Task: estimate the ωB97M-V//ωB97X-D3(BJ) result for the gas-phase dissociation InMe(NiPr2)⁺ → In(NiPr2) + CH3⁺ (remark: not checked against measurements).
Answer: reaction energy for dissociation at 0 K 4.99 eV

Q: What does HSE06-D3(BJ)//r²SCAN+rVV10 give for the reaction [C6H5N]H* + HfCp2Me2 → [C6H5N]Hf(C5H5)2Me* + CH4 (HfCp2Me2 = bis(cyclopentadienyl)dimethylhafnium) at a full inhibitor layer of aniline (bound by aniline + OH* → C6H6N* + H2O; 4.2 per nm²), less one molecule per cell, on amorphous HfO2 with 6.7 OH per nm² (1.19 nm² cell) (remark: not checked against measurements; one patch of a glass that a learned potential made)?
A: The saddle-point energy relative to the isolated reactants is 1.00 eV, the activation barrier from the adsorbed state is 1.85 eV, the reaction energy before product desorption, relative to the separated reactants is 0.06 eV and the overall reaction energy, separated reactants to separated products is -0.71 eV.

Task: estimate the RPBE result for volume diffusion of Cu in fcc Au (remark: the same calculation in r2SCAN missed its lab check).
Answer: Em(Cu_Au–V_Au) 0.49 eV

Task: estimate the TASK result for Ga substituting for In, with H added, near the a-HfO2/a-In2O3 interface (3.1 Å from interface 1 on the amorphous In2O3 side) (remark: one site in one model; the glass itself may hold the carrier; the same calculation in HSE06 missed its lab check).
Answer: +3/+1 CTL referenced to the VBM of amorphous In2O3 0.51 eV

Task: estimate the rev-vdW-DF2 result for ring-C6 adsorbed on Si-terminated IrSi(011) (axes b < a < c) (ring-C6: a ring of bare carbon atoms) (remark: this method missed its lab check).
Answer: formation energy w.r.t. CH4(g) + H2(g) 11.96 eV

Task: estimate the HSE06 on r²SCAN geometries result for a Zn atom (bonded to 4 O at 1.89 to 2.08 Å) (the lower in coupling of 2 such) in amorphous In-Zn oxide (In:Zn = 1:1) (defect-free, quenched sample 2) (remark: such values missed their lab check; a learned potential made the glass).
Answer: ⁶⁷Zn C_Q -25.8 MHz

Task: estimate the harmonic transition-state theory on RPBE//rev-vdW-DF2 result for the conversion of adsorbed MoO2(NH3)Br to adsorbed MoO2(HBr)(NH2) on Mo/N-terminated β-Mo2N(001) (remark: only an estimate, as no saddle converged).
Answer: log10 of the rate constant of the forward reaction in s⁻¹ at 200 °C -25.4, log10 of the rate constant of the forward reaction in s⁻¹ at 300 °C -18.5, log10 of the rate constant of the forward reaction in s⁻¹ at 400 °C -13.6 and decadic logarithm of the backward rate coefficient in s⁻¹ at 300 °C -6.9

Task: estimate the PBEsol on HSE06 geometries result for As on Al's site in wurtzite AlN [P63mc] (charge -1, spin 1/2, about Cs symmetry, nucleus: Al with 4 N at 1.88 to 1.90 Å, 5.07 Å from the atom with the most spin, mean of 2 alike) (remark: this charge is never the stable one).
Answer: ²⁷Al nuclear quadrupole coupling constant (NQCC) 1.57 MHz and spin density integrated over the atom's Voronoi cell 0.004 electrons